Calculations on BaSrTi2O6 (P4mm) (+2.4% uniaxial strain along [100]) with RPBE yield a computed band gap of 1.76 eV. Experimentally, Ba0.5Sr0.5TiO3 (alloy, Pm-3m) has an optical gap of 3.2 eV (film, spin-coated at 8000 rpm on Si, annealed at 850 C, Tauc plot from reflectance).

Calculations on rhombohedral gallium aluminum phosphide GaAlP2 (R3m, #160) with GFN1-xTB (tight binding) yield an elastic constant C44 of 30.33 GPa.